Computed values

According to r2SCAN+U, CoThI5Br (C2/m) has a density of 4.50 g/cm^3 and a decomposition energy (negative if stable) of 34 meV per atom. As measured, Na2O (Fm-3m) has a density of 2.39 g/cm³ (298 K) and a cohesive energy of 3.03 eV per atom (heats of formation). According to r2SCAN, antifluorite sodium oxide has a density of 2.48 g/cm^3, a decomposition energy (negative if stable) of -383 meV per atom and a cohesive energy Ec of 3.02 eV/atom. At the r2SCAN level, Ga3 Mn1 Ti4 (#140) (no spin) shows a density of 6.28 g/cm^3, a cohesive energy Ec of 4.16 eV/atom and a DOS at EF of 1.085 per eV per atom. At the r2SCAN level, Cu1 Ga2 V1 Zn2 (#129) shows a density of 7.82 g/cm^3, a decomposition energy (negative if stable) of 40 meV per atom, a cohesive energy Ec of 3.02 eV/atom and a DOS at EF of 0.23 per eV per atom. At the r2SCAN+U level, Br2 Cl10 Cr3 Cs4 (#8) shows a density of 3.60 g/cm^3 and a decomposition energy (negative if stable) of 32 meV per atom. According to PBE, Ni1 Se1 Si1 (#198) has a density of 5.87 g/cm^3, a decomposition energy (negative if stable) of 215 meV per atom, a cohesive energy Ec of 4.27 eV/atom and a DOS at EF of 0.07 per eV per atom. According to PBE, DyAu8In (P4/m) has a density of 16.01 g/cm^3, a decomposition energy (negative if stable) of 14 meV per atom and a DOS at EF of 0.36 per eV per atom. According to r2SCAN, K2 O9 Os2 (#148) has a density of 4.53 g/cm^3, a decomposition energy (negative if stable) of 78 meV per atom and a cohesive energy Ec of 4.59 eV/atom.